Ba2Ga(OH)7 [C2/c]
functional: r²SCAN
first-neighbor distance r(O–H): 0.96 Å
first-neighbor distance r(Ga–O): 1.93 Å
first-neighbor distance r(Ba–O): 2.65 Å

Mo10U5B24 [#59]
functional: r²SCAN
shortest B–B distance: 1.78 Å
first-neighbor distance r(Mo–B): 2.25 Å
first-neighbor distance r(U–B): 2.62 Å

Sn4InPt3Ba2 [#115]
functional: r²SCAN
first-neighbor distance r(Pt–Sn): 2.69 Å
first-neighbor distance r(In–Sn): 2.86 Å
first-neighbor distance r(Ba–Sn): 3.58 Å

Pd2YF8 [#12]
functional: r²SCAN
first-neighbor distance r(Pd–F): 1.95 Å
first-neighbor distance r(Y–F): 2.16 Å

CrFe14Zn [Cmmm]
functional: r²SCAN
shortest Fe–Fe distance: 2.46 Å
first-neighbor distance r(Cr–Fe): 2.49 Å
first-neighbor distance r(Fe–Zn): 2.49 Å

Tl2MnBr5 [Cm]
functional: r2SCAN+U+rVV10
first-neighbor distance r(Mn–Br): 2.47 Å
first-neighbor distance r(Tl–Br): 3.33 Å

Cu2YKO4 [#123]
functional: r²SCAN
first-neighbor distance r(Cu–O): 1.93 Å
first-neighbor distance r(Y–O): 2.39 Å
first-neighbor distance r(K–O): 2.84 Å

Fr4H3F [#221]
functional: r2SCAN+rVV10
first-neighbor distance r(Fr–F): 3.14 Å
first-neighbor distance r(Fr–H): 3.14 Å

MnHfGe [#129]
functional: r²SCAN
first-neighbor distance r(Mn–Ge): 2.60 Å
first-neighbor distance r(Hf–Ge): 2.76 Å

SnAuTe [#198]
functional: r2SCAN+rVV10
first-neighbor distance r(Au–Sn): 2.76 Å
first-neighbor distance r(Au–Te): 2.86 Å

Pt3Pd2La [#191]
functional: r²SCAN
shortest Pt–Pt distance: 2.68 Å
first-neighbor distance r(Pd–Pt): 2.71 Å
first-neighbor distance r(La–Pd): 3.10 Å

MgSc5 [#123]
functional: r²SCAN
first-neighbor distance r(Sc–Mg): 3.21 Å
shortest Sc–Sc distance: 3.23 Å

Sc3Ag2Zn4 [C2/m]
functional: r²SCAN
shortest Zn–Zn distance: 2.48 Å
first-neighbor distance r(Ag–Zn): 2.59 Å
first-neighbor distance r(Sc–Zn): 2.96 Å

Al3Ir2NiTiHf2 [#38]
functional: r²SCAN
first-neighbor distance r(Ni–Al): 2.43 Å
first-neighbor distance r(Ir–Al): 2.67 Å
first-neighbor distance r(Ti–Ir): 2.68 Å
first-neighbor distance r(Hf–Ir): 2.74 Å

CaRbBr2F [#123]
functional: r2SCAN+rVV10
first-neighbor distance r(Ca–F): 2.16 Å
first-neighbor distance r(Ca–Br): 2.89 Å
first-neighbor distance r(Rb–Br): 3.61 Å

Bi3Ba2 [#127]
functional: r2SCAN+rVV10
shortest Bi–Bi distance: 3.13 Å
first-neighbor distance r(Ba–Bi): 3.51 Å

AuRhV2 [#123]
functional: r²SCAN
first-neighbor distance r(Rh–Au): 2.72 Å
shortest V–V distance: 2.72 Å

Ga8Pt6Mg [#148]
functional: r²SCAN
first-neighbor distance r(Pt–Ga): 2.50 Å
first-neighbor distance r(Mg–Pt): 2.68 Å

CuAgF3 [#12]
functional: r²SCAN
first-neighbor distance r(Cu–F): 1.87 Å
first-neighbor distance r(Ag–F): 2.38 Å

InZn2Ir4Ti [#123]
functional: r²SCAN
first-neighbor distance r(Ir–Zn): 2.64 Å
first-neighbor distance r(Ti–Ir): 2.64 Å
first-neighbor distance r(Ir–In): 2.70 Å

CdLaRbCl6 [#163]
functional: r2SCAN+rVV10
first-neighbor distance r(Cd–Cl): 2.64 Å
first-neighbor distance r(La–Cl): 2.80 Å
first-neighbor distance r(Rb–Cl): 3.24 Å

magnesium indium selenide [#111]
functional: r2SCAN+rVV10
first-neighbor distance r(Mg–Se): 2.57 Å
first-neighbor distance r(In–Se): 2.60 Å

Tl2CsSbBr6 [#146]
functional: r2SCAN+rVV10
first-neighbor distance r(Sb–Br): 2.82 Å
first-neighbor distance r(Tl–Br): 3.24 Å
first-neighbor distance r(Cs–Br): 3.47 Å

C13H15ClO [#2]
functional: r2SCAN+rVV10
first-neighbor distance r(C–H): 1.08 Å
first-neighbor distance r(C–O): 1.23 Å
shortest C–C distance: 1.34 Å
first-neighbor distance r(C–Cl): 1.73 Å